First-principles data

bare TiN(100) surface, reaction SiMe3(NMe2) → C5H14NSi* + H* (by C-H scission, with the H going to the surface's N; SiMe3(NMe2) = (dimethylamino)trimethylsilane), cell footprint 1.16 nm²
functional: r2SCAN+rVV10
H-N distance at the transition state (a bond that the reaction forms): 1.22 Å
C-H distance at the transition state (a bond that the reaction breaks): 1.53 Å
lower bound on the transition state's imaginary frequency: 1011 cm-1